## Bi2Ge3O9 in P63/m, hexagonal
DFT-r2SCAN results
shear modulus G: 35 GPa
Young's modulus E: 85 GPa

## alpha-CuGaO2
DFT-r2SCAN results
density: 6.27 g/cc
energy relative to competing phases: -14 meV per atom
atomisation energy per atom: 4.58 eV atom⁻¹
lab value: density 6.034 g/cm³ (X-ray)

## CsAuSn14Te14 in I4/m, tetragonal
DFT-HSE06 results
theoretical band gap: 0.00 eV

## Ba6Pd5 in R-3, rhombohedral, (11-20)-oriented surface
DFT-r2SCAN results
work function φ: 2.25 eV

## In2TeSe2 in R-3m, rhombohedral
HSE06+D3 results
theoretical band gap: 0.00 eV

## Mn3WN4 in Pmn21, orthorhombic
DFT-r2SCAN results
formation energy: -0.63 eV atom⁻¹

## Be3SiPS2Cl3 in I212121, orthorhombic
DFT-HSE06 results
theoretical band gap: 4.25 eV

## LaAlN2 in P3121, trigonal
DFT-HSE06 results
theoretical band gap: 3.61 eV

## CaMgSe2 in R-3m, rhombohedral
DFT-r2SCAN results
formation energy: -1.87 eV atom⁻¹

## PdSb2(PO4)2(P2O7)2 in R-3, rhombohedral
DFT-HSE06 results
theoretical band gap: 1.04 eV

## Pd3Cu3Zn2Al4 in P-3m1, trigonal
DFT-r2SCAN results
net spin moment: 0.00 μ_B/atom

## RbZrAsSe in R3m, rhombohedral
DFT-r2SCAN results
K_0: 47 GPa

## Hf3SiO8 in C2, monoclinic
DFT-r2SCAN results
net spin moment: 0.00 μ_B/atom

## Nb7S3 in C2/m, monoclinic, spin-paired calculation
DFT-r2SCAN results
formation energy: -0.62 eV atom⁻¹

## BaTi30Mo6N39 in Cm, monoclinic
DFT-r2SCAN results
density: 5.76 g/cc
energy relative to competing phases: 35 meV per atom
atomisation energy per atom: 6.42 eV atom⁻¹
DOS(E_F): 0.36 per eV per atom

## MnVW6Se16 in Amm2, orthorhombic
r2SCAN+rVV10 results
net spin moment: 0.00 μ_B/atom